First-principles data

[r2SCAN meta-GGA] Ta2SiC3 (P-3m1, no. 164): magnetic moment per atom = 0.00 Bohr magnetons per atom
[r2SCAN+D4] CuGa2O4H (P2_1/c, no. 14): formation energy from the elements = -1.64 eV/atom
[r2SCAN+rVV10] RbReO4 (rubidium perrhenate) (Pnma, no. 62), (001) face: surface energy per unit area = 0.25 J m⁻²
[r2SCAN meta-GGA] Mg4Zn7O11 (Cc), (111) surface (remark: may be polar): surface energy per unit area = 1.43 J m⁻²
[r2SCAN+rVV10] zinc-blende GeSi (F-43m): crystallographic density Dx = 3.95 g cm⁻³, decomposition energy (negative if stable) = 13 meV/atom, E_coh per atom = 4.43 eV/atom
[r2SCAN+rVV10] NaSiSe2 (P2/c, no. 13): shear modulus = 15 GPa, Young's modulus = 38 GPa
[r2SCAN meta-GGA] Ti31CuN32 (Pm-3m, no. 221), nonmagnetic calculation: computed band gap = 0.00 eV
[r2SCAN meta-GGA] Be3Ac4O9 (R32, no. 155): shear modulus = 56 GPa, Young's modulus = 148 GPa
[HSE06+D3] BeZnTe2 (R3m, no. 160): formation energy from the elements = -0.45 eV/atom
[HSE06+D3] LaBP2 (I-42d): atomic volume = 17.1 Å^3/atom
[r2SCAN+D4] Bi2O2Te (I4/mmm): K0 = 82 GPa
[r2SCAN meta-GGA] HfSc6Se8 (Fm-3m, no. 225): atomic volume = 21.3 Å^3/atom
[r2SCAN meta-GGA] IrHfAs (P-62m, no. 189), (30-32) face (remark: perhaps lowered by a distortion): surface energy per unit area = 0.94 J m⁻²
[r2SCAN meta-GGA] Ta8Ag9O24 (R-3, no. 148): formation energy from the elements = -2.10 eV/atom
[r2SCAN+rVV10] PbTlPt (F-43m, no. 216): crystallographic density Dx = 13.67 g cm⁻³, decomposition energy (negative if stable) = 17 meV/atom, E_coh per atom = 4.03 eV/atom, electronic DOS g(EF) = 0.38 per eV per atom
[r2SCAN+rVV10] AuKTe (P6_3/mmc, no. 194): magnetic moment per atom = 0.00 Bohr magnetons per atom
[the study of doping limits (r2SCAN+rVV10, against HSE06's band edges)] MgBe2P2 (P-3m1): VBM-referenced Fermi energy at the hole-doping limit = -0.61 eV, depth of the n-type pinning level below the bottom of the conduction band = -0.02 eV
[r2SCAN+U] V3La4SiO16 (P1, no. 1) (remark: the magnetic order is undecided): maximum local magnetic moment = 0.40 Bohr magnetons, magnetization = 0.04 T, min(E_non-FM) − EFM = 0.0 meV per magnetic atom
[r2SCAN meta-GGA] Co15Ge2Si3 (P4/mmm, no. 123) (remark: the magnetic order is undecided): maximum local magnetic moment = 2.16 Bohr magnetons, magnetization = 1.32 T, magnitude of the spin polarisation of the Fermi-level density of states = 50 %, min(E_non-FM) − EFM = 55 meV per magnetic atom
[r2SCAN meta-GGA] V3In2CdAgO12 (C2/c, no. 15), (100) face: surface energy per unit area = 0.58 J m⁻²
[r2SCAN meta-GGA] Bi3Ba6O (Cmc2_1, no. 36), (221) face: non-dissociative N2 adsorption energy with the r2SCAN functional = -1.06 eV
[r2SCAN meta-GGA] ZnCu2LaCaSrSi3 (C2/m, no. 12), (13-2) face: work function = 3.52 eV
[r2SCAN+rVV10] InRbO2 (R-3m, no. 166): atomic volume = 15.3 Å^3/atom
[r2SCAN+D4] V3Te3I (P3m1, no. 156), (10-14) face (remark: may be polar): surface energy per unit area = 0.55 J m⁻²
[r2SCANh] AgZn23O24 (C2/m): formation energy from the elements = -1.49 eV/atom
[a learned potential (on structures that it relaxed and DFT didn't)] KLaNb4O12 (Amm2), ion: Li, by: interstitial, directions: 1: ML-potential diffusion barrier for interstitial lithium along the most favourable path = 0.40 eV
[r2SCAN+rVV10] Be4PoTe3 (Pmn2_1, no. 31): crystallographic density Dx = 5.67 g cm⁻³, decomposition energy (negative if stable) = 8 meV/atom, E_coh per atom = 3.55 eV/atom
[r2SCAN meta-GGA] Pt16Co8BP3 (P4mm, no. 99), (100) face: E_ads of NH3 (r2SCAN) = -1.16 eV
[r2SCAN meta-GGA] Ba3(BO3)2 (barium orthoborate) (R-3c, no. 167): crystallographic density Dx = 4.98 g cm⁻³, decomposition energy (negative if stable) = 7 meV/atom, E_coh per atom = 6.25 eV/atom
[r2SCAN meta-GGA] ZrHfN2IBr (P2_1/m, no. 11), (001) face: valence band maximum below the vacuum level = 6.38 eV
[r2SCAN+rVV10] In4GeTe3Se (Pa-3, no. 205): formation energy from the elements = -0.41 eV/atom
[DFT (PBEsol)] PdRuSi2 (Pmma, no. 51): crystallographic density Dx = 8.39 g cm⁻³, decomposition energy (negative if stable) = 229 meV/atom, electronic DOS g(EF) = 0.29 per eV per atom